Simulation summary

| Crystal | Space group | System | Method | Remark | Result |
|---|---|---|---|---|---|
| K5RbBr6 | Cm | - | DFT (PBEsol) | - | m_e* 0.37 m0 |
| BaSc2S3 | P-3m1 | (11-20) face, 5.7 Å thick film | vdW-DF3-opt2 | - | density of states N(E) averaged over approximately E_F ± 0.2 eV 0.532 states/eV per atom |
| Y2IrGe | P2_1/m | - | PET-OMAD-S (machine-learned potential) | - | compression modulus 93 GPa |
| pyrite-type zinc peroxide | - | (001) face, 7.3 Å thick film | TM | doubtful: it includes the strain energy of another functional's geometry | surface energy 0.89 J m⁻² |
| ZrPt8 | I4/mmm | (110) surface, 11.9 Å film | r2SCAN meta-GGA | - | average nearest-neighbor distance 2.752 Å; distance between the top and bottom atomic planes of the slab 9.902 Å; shortest interatomic distance 2.721 Å |
| AgInGeO4 | I-4 | (100) face, 8.1 Å thick film | SOGGA | doubtful: it includes the strain energy of another functional's geometry | surface energy 0.71 J m⁻² |
| In3Ga5TeSe7 | P3m1 | - | r²SCANh | doubtful | computed maximum gap around the Fermi energy 0.610 eV |
| sodium hexafluorozirconate (Na2ZrF6) | P-31m | neutral Zr-on-Na antisite defect, cell size N_atoms = 27 | r2SCAN meta-GGA | - | total spin moment per cell 3 μB |
| Pt4NiAl4Co | Amm2 | - | PET-OMat-S (machine-learned potential) | - | compression modulus 180 GPa |
| La2AuGe | Fm-3m | (110) surface, 7.9 Å film | optPBE-vdW | - | electron work function 3.34 eV |
| MgAl2GeN4 | Pm | - | r2SCAN meta-GGA | - | computed maximum gap around the Fermi energy 2.803 eV; computed HOMO-LUMO energy gap ΔE_HL 2.803 eV |
| Cu3In2 | P-3m1 | (0001) face, 10.8 Å thick film | DFT (PBEsol) | doubtful | density of states N(E) averaged over approximately E_F ± 0.2 eV 0.452 states/eV per atom |
| TiNiCuZn | F-43m | substitutional Zr impurity at the Ti site, 1 of 8 replaced | rev-vdW-DF2 | - | density of states N(E) averaged over approximately E_F ± 0.4 eV 0.713 states/eV per atom |
| CdZnTe2 | P1 | Al substituting for Zn (site 1 of 3), 1 in 6 | r²SCAN+SOC | doubtful: it includes the strain energy of another functional's geometry | substitutional energy 1.19 eV |
| CoCuPt2NiAl5 | Amm2 | - | HSE12 | - | net spin moment 0.16 μB per atom |
| Ti3Se4 | C2/m | - | optB88-vdW | - | density of states N(E) averaged over approximately E_F ± 0.2 eV 0.930 states/eV per atom |
| FrGaSSe | P-1 | (100) face, 16.6 Å thick film | HLE16 | - | ionization potential 6.25 eV |
| Cu2InAlS3Se | P1 | - | DFT (PBEsol) | - | cell volume per atom 20.2 Å3/atom |
| Ag2P2O7 | C2/m | - | r2SCAN meta-GGA | - | cell length a 7.212 Å; b lattice parameter 8.965 Å; unit-cell edge length c 4.546 Å |
| Hf2SnN4 | Cmcm | - | DFT (PBEsol) | - | E_form -1.05 eV per atom |
| Ta3Al2 | P4/mbm | (100) surface, 17.3 Å film | DFT (PBEsol) | - | density of states N(E) averaged over approximately E_F ± 0.2 eV 0.539 states/eV per atom |
| LaRhPdSbAs | P4/nmm | - | rev-vdW-DF2 | - | density of states N(E) averaged over approximately E_F ± 0.4 eV 0.435 states/eV per atom |
| Hf2NiC | Cmcm | (001) face, 6.7 Å thick film | DFT (PBEsol) | - | surface energy 2.71 J m⁻² |
| TiAl3-type Pd3In | - | substitutional Re impurity at the Pd site (site 2 of 2), 1 of 24 replaced | r²SCAN+SOC | - | substitutional energy 2.76 eV |
| W2SSeTe2 | P3m1 | neutral S-on-Se antisite, 24-atom cell | HSE06 hybrid DFT | - | computed maximum gap around the Fermi energy 0.918 eV; computed HOMO-LUMO energy gap ΔE_HL 0.918 eV |
| TiTa2Si2 | P4/mbm | - | DFT (PBEsol) | - | E_form -0.74 eV per atom |
| Ti3InN | C2/m | - | HSE06 hybrid DFT | - | density of states N(E) averaged over approximately E_F ± 0.2 eV 0.443 states/eV per atom |
| NbMo2Pt | Ama2 | (110) face, 10.2 Å thick film | DFT (PBEsol) | - | electron work function 4.41 eV |
| Hf3GaO | Cmcm | - | SevenNet-l3i5 (machine-learned potential) | - | cell volume per atom 16.8 Å3/atom |
| InAl3As4 | P3m1 | neutral Al-on-In antisite defect, pure-element reservoirs, 32-atom supercell | PBEsol+D3 | doubtful: it includes the strain energy of another functional's geometry | defect formation enthalpy ΔH_f -0.63 eV |
| Pt5Sn2 | P4/mmm | substitutional Au impurity at the Pt site (12-fold site), 1 of 20 replaced | GAM | - | density of states N(E) averaged over approximately E_F ± 0.4 eV 0.282 states/eV per atom |
| KNaEuNbO5 | P4/nmm | (100) face, 8.5 Å thick film | HSE06 hybrid DFT | - | net spin moment 0.67 μB per atom |